Simulation summary

compound & space group & system & functional & remark & result & experimental value \\
\hline
TiTe2 & P63/mmc & - & r²SCAN+D3(BJ) & - & electronic density of states near the Fermi level (within about 0.2 eV) 0.353 states/eV per atom & - \\
TeSe3O & P1 & - & DFT-HSE06 & - & computed band-gap energy 1.7 eV & - \\
Mg8TiSi3Se16 & Pm & - & DFT-PBEsol & - & formation energy -1.0 eV/atom & - \\
MgCd2ZnS4 & P-42m & - & DFT-PBEsol & - & m_e* 0.17 m_0 & - \\
KMnVF6 & P312 & - & DFT-r2SCAN & - & total magnetic moment per atom 0.8 Bohr magnetons per atom & - \\
CaIn2GeCl6 & R3 & - & DFT-r2SCAN & - & atomic volume 29 Å³/atom & - \\
Sn3GeSi8 & Cm & - & DFT (LDA) & - & electronic density of states near the Fermi level (within about 0.4 eV) 0.115 states/eV per atom & - \\
ScGa2AlN4 & Pm & [100]–[010] shear strain: +6.75% & DFT-r2SCAN & - & strain-induced change in total energy 13.76 meV per atom; shearing stress 5.452 GPa & - \\
CrFe2Si3 & Cmmm & - & DFT (LDA) & doubtful: it relaxed to a cell whose proportions differ from the given one's by over 8% & electronic density of states near the Fermi level (within about 0.2 eV) 0.741 states/eV per atom; arithmetic mean of the Voigt and Reuss shear moduli 102.6 GPa; isotropic Young's modulus in the Voigt–Reuss–Hill (VRH) scheme 265.2 GPa; largest on-site spin moment 0.000 Bohr magnetons; Poisson's ratio (Voigt–Reuss–Hill average) 0.292; longitudinal wave speed c_L in a polycrystal 7.995 km s⁻¹ & - \\
Sr4Al5Sn & Amm2 & - & SevenNet-0 (machine-learned potential) & - & formation energy -0.3 eV/atom & - \\
Sc6Mn3AlGa2C3 & C2/m & -0.8% uniaxial strain along [100] & DFT-PBEsol & - & atomic volume 15 Å³/atom & - \\
BaSm2Se3 & P-3m1 & - & PET-OMat-S (machine-learned potential) & without LO-TO splitting & highest Γ-point phonon frequency 173 cm-1 & - \\
GePbC2 & P3m1 & at 1 GPa & r²SCAN+rVV10 & - & electronic density of states near the Fermi level (within about 0.4 eV) 0.112 states/eV per atom & - \\
4H-SiC & P63mc & started as P63mc & DFT-PBEsol & - & ΔE relative to P3m1 -0.43 meV per atom & - \\
CoIrAl & F-43m & moments aligned in the same direction & rVV10 & - & total magnetic moment per atom 0.7 Bohr magnetons per atom & - \\
HfPd & P4/nmm & - & DFT-r2SCAN & - & a-axis lattice constant 3.402 Å; c lattice constant 6.279 Å; calculated density 13.02 g/cm3; average nearest-neighbor distance 2.749 Å; shortest Hf–neighbor distance in the first coordination shell 2.749 Å; longest center-to-vertex distance in the Hf coordination polyhedron 3.402 Å & - \\
huanzalaite (magnesium wolframate) & - & +1% equibiaxial strain in (001), other strain components zero & mTASK & doubtful & orientationally averaged effective hole mass (harmonic average) 2.609 m_0 & - \\
A-type yttrium(III) oxide & P-3m1 & - & DFT-PBEsol & - & arithmetic mean of the Voigt and Reuss shear moduli 51.42 GPa; isotropic Young's modulus in the Voigt–Reuss–Hill (VRH) scheme 138.6 GPa; C11 259.2 GPa; C12 149.5 GPa; C13 101.3 GPa & Y2O3 (Ia-3): shear modulus 69.6 GPa (ceramic, 298 K, extrapolated to zero porosity), Young's modulus 169 GPa \\
BaYSe2H & P4/mmm & - & DFT-PBEsol & - & computed smallest direct gap 1.686 eV & - \\
Hf3S4SeTe & P3m1 & (0001)-plane biaxial strain: +1.6% & HSE06+D3(BJ) & - & electronic density of states near the Fermi level (within about 0.2 eV) 0.127 states/eV per atom & - \\
Sr2ZrIrO6 & C2/m & - & r²SCAN+D3(BJ) & - & atomic volume 13 Å³/atom & - \\
HfNbS3Te & P3m1 & uniaxial strain ε = +0.75% along [1-100] & vdW-DF-cx & - & computed band-gap energy 0.0 eV & - \\
V6Cr5Al & Immm & - & HISS & - & computed band-gap energy 0.0 eV & - \\
LiAlSnSe4 & I-4 & - & PET-MAD-S 1.6 (machine-learned potential) & - & lowest zone-centre optic mode frequency (negative when imaginary) 71.89 cm-1 & - \\